Simulation summary

We ran r²SCAN on thiospinel Fe2NiS4 and found that its Bader partial charge averaged over Ni sites is 0.54 e, its Bader partial charge averaged over Fe sites is 1.00 e and its Bader partial charge averaged over S sites is -0.63 e.
When monoclinic NpAcSr2N4 (space group P2/m) is calculated with r²SCAN, the Bader partial charge averaged over Sr sites is 1.43 e, the Bader partial charge averaged over Ac sites is 1.94 e, the Bader partial charge averaged over Np sites is 2.18 e and the Bader partial charge averaged over N sites is -1.75 e.
When monoclinic Al2Pt8Ge (space group C2/m) is calculated with r²SCAN, the Bader partial charge averaged over Pt sites is -0.67 e, the Bader partial charge averaged over Al sites is 2.24 e and the Bader partial charge averaged over Ge sites is 0.89 e.
We ran r²SCAN on monoclinic PdBr3F (space group C2/m) and found that its Bader partial charge averaged over Pd sites is 0.84 e, its Bader partial charge averaged over Br sites is -0.07 e and its Bader partial charge averaged over F sites is -0.61 e.
We ran r²SCAN on rhombohedral Zn2Ni3As (space group R-3m) and found that its Bader partial charge averaged over Ni sites is -0.17 e, its Bader partial charge averaged over Zn sites is 0.43 e and its Bader partial charge averaged over As sites is -0.35 e.
We ran r²SCAN+U+rVV10 on monoclinic Fe2FrCl8 (space group C2/m) and found that its Bader partial charge averaged over Fr sites is 0.91 e, its Bader partial charge averaged over Fe sites is 1.60 e and its Bader partial charge averaged over Cl sites is -0.51 e.
We ran r²SCAN on tetragonal ZnAgBa2 (space group P4/mmm) and found that its Bader partial charge averaged over Ba sites is 1.09 e, its Bader partial charge averaged over Ag sites is -1.13 e and its Bader partial charge averaged over Zn sites is -1.04 e.
When triclinic Ir3CoCr (space group P-1) is calculated with r²SCAN, the Bader partial charge averaged over Cr sites is 1.02 e, the Bader partial charge averaged over Co sites is 0.40 e and the Bader partial charge averaged over Ir sites is -0.47 e.
We ran r²SCAN on tetragonal Zn2Ir4ZrMg (space group P4/mmm) and found that its Bader partial charge averaged over Mg sites is 1.62 e, its Bader partial charge averaged over Zr sites is 1.80 e, its Bader partial charge averaged over Ir sites is -1.12 e and its Bader partial charge averaged over Zn sites is 0.52 e.
When alpha-VO(HPO4)·2H2O is calculated with r²SCAN+U+rVV10, the Bader partial charge averaged over V sites is 2.23 e, the Bader partial charge averaged over H sites is 0.65 e, the Bader partial charge averaged over P sites is 3.89 e and the Bader partial charge averaged over O sites is -1.34 e.
We ran r²SCAN+rVV10 on C9H7NO2 (space group P21) and found that its Bader partial charge averaged over C sites is 0.35 e, its Bader partial charge averaged over H sites is 0.09 e, its Bader partial charge averaged over O sites is -1.21 e and its Bader partial charge averaged over N sites is -1.29 e.
We ran r²SCAN on ScMgNi (space group Cmcm) and found that its Bader partial charge averaged over Sc sites is 1.45 e, its Bader partial charge averaged over Mg sites is 0.37 e and its Bader partial charge averaged over Ni sites is -1.81 e.
When orthorhombic Sn2NiMg (space group Cmcm) is calculated with r²SCAN, the Bader partial charge averaged over Mg sites is 1.54 e, the Bader partial charge averaged over Ni sites is -0.93 e and the Bader partial charge averaged over Sn sites is -0.31 e.
When Ti4NbAl3 (space group P4/mmm) is calculated with r²SCAN, the Bader partial charge averaged over Ti sites is 0.83 e, the Bader partial charge averaged over Nb sites is -0.82 e and the Bader partial charge averaged over Al sites is -0.84 e.
When monoclinic C7H7CuNO6 (space group C2/c) is calculated with r²SCAN+rVV10, the Bader partial charge averaged over N sites is -1.31 e, the Bader partial charge averaged over H sites is 0.43 e, the Bader partial charge averaged over Cu sites is 1.26 e, the Bader partial charge averaged over C sites is 0.64 e and the Bader partial charge averaged over O sites is -1.25 e.
When monoclinic BiBSe3O9 (space group P21/c) is calculated with r²SCAN, the Bader partial charge averaged over Bi sites is 2.12 e, the Bader partial charge averaged over B sites is 2.43 e, the Bader partial charge averaged over Se sites is 2.13 e and the Bader partial charge averaged over O sites is -1.22 e.